Computed values

When GaAlSe3 (space group Cc, #9) is calculated with HSE06, the calculated Eg is 2.5 eV.